DFT results

Ca4IrCu (space group C2/c) by DFT (PBEsol) -> density of electronic states g(E) within roughly 0.4 eV on either side of the Fermi level 0.541 states/eV per atom
monoclinic Al₃Ga₃P₄As₂ (space group Pm), neutral Al vacancy defect (site 3 of 3), 24-atom host supercell by DD-r2SCANH (remark: doubtful: the moment doesn't fit the electron count, so bands are partly filled on this k-mesh) -> calculated largest eigenvalue gap in the neighborhood of the Fermi level 1.150 eV, calculated highest occupied to lowest unoccupied eigenvalue gap 0.000 eV, total spin magnetic moment of the cell 1.5 μB, maximum spin magnetic moment on a single atom 0.334 μB
trigonal MoTiSi₃C₅ (space group P3m1), Bi substituting for Ti, 1 out of 4 by r2SCAN+SOC -> density of electronic states g(E) within roughly 0.4 eV on either side of the Fermi level 0.269 states/eV per atom
tetragonal BiY₂O₂ (space group I4/mmm), Pd substituting for Bi, 1 out of 5 by PET-MAD-S 1.6 (machine-learned potential) -> energy of substitution 1.18 eV
cubic FeFr₃F₆ (space group Fm-3m) by DFT (PBEsol) -> lowest optical phonon frequency at Γ (imaginary shown as negative) -60.10 cm^-1
monoclinic MoW₂S₄Te₂ (space group Cm), two-dimensional structure, 1L by r2SCAN+rVV10 (remark: doubtful) -> CBM depth below vacuum 3.27 eV
tetragonal AlFe₈ (space group I4/mmm), Co substituting for Fe (next to 1 Al and 13 Fe), 1 out of 24 by DFT (PBEsol) -> density of electronic states g(E) within roughly 0.4 eV on either side of the Fermi level 0.978 states/eV per atom, spin polarization around the Fermi energy 20.32 %, total spin magnetic moment of the cell 47.41 μB, maximum spin magnetic moment on a single atom 2.234 μB
NbTi₂C, (100) surface slab, film thickness ~10 Å, plane indexed on the ordered lattice by HSE12s -> work function 4.08 eV
tetragonal InAgAuPd (space group I-4m2) by DFT (PBEsol) -> C33 163.7 GPa, C44 53.73 GPa, Voigt-Reuss-Hill Poisson ratio ν_VRH 0.400
V4N3 (space group I4/mmm), (100) surface, 10.1 Å film by hybrid DFT (HSE06) -> work function 3.28 eV
Sc5SnBi4 (space group I4/m) by DFT (r2SCAN) -> density of electronic states g(E) within roughly 0.4 eV on either side of the Fermi level 0.296 states/eV per atom
VRu4Ge3 (space group I4/mmm), (100) surface, 8.4 Å film by PET-OMat-S (machine-learned potential) -> surface energy γ 1.32 J/m²